Calculated properties

P diffusion within the Σ5 symmetric tilt grain boundary with (210) boundary plane and [001] tilt axis in fcc Cu | r2SCAN (remark: this method missed its lab check) | activation energy for migration of the P–vacancy pair on Cu sites along [001]: 0.82 eV | activation energy for migration of the P–vacancy pair on Cu sites along [1-20]: 1.09 eV | E_m(P_i) along [001], interstitial or interstitialcy: 0.73 eV | E_m(P_i) along [1-20], interstitial or interstitialcy: 1.19 eV